DFT-PBEsol gives ZrS2 (zirconium disulfide) (No. 29) (+0.75% uniaxial strain along [100]) (remark: doubtful) an average ε_∞ of 13.49 and a long-wavelength index of refraction (isotropic average) of 3.672. In experiments on unstrained ZrS2 (CdI2 type, P-3m1), the electronic permittivity is 9.23 (in the basal plane, 298 K, infrared reflectance). In experiments on unstrained ZrS2 (P-3m1), the refractive index is 3.14 (at 589 nm, middle principal value).